Formula & Space group & Theory & Remark & Formation energy from the elements [eV per atom] \\
\hline
trigonal MnNaS2O8 & #150 & PBE+U & - & -1.94 \\
rhombohedral BiLi3Se3 & #161 & DFT (LDA) & doubtful: it includes the strain energy of another functional's geometry & -0.90 \\